Computed values

Crystal  Symmetry  System  Method  Result
silver ruthenium bromide Ag2RuBr6  R-3, No. 148  two-dimensional (2D) nanosheet, layer number N = 1  r2SCAN+D3(BJ)  work function 6.20 eV
Eu2SiS4  P21/m  neutral Si-on-S antisite (site 1 of 3), 28-atom cell, from the pure elements  r2SCAN meta-GGA  formation energy 3.98 eV